Calculated properties

At the HSE level, Cd$_{2}$HgS$_{2}$Te (#156) shows a heat of formation of -0.5 eV atom⁻¹.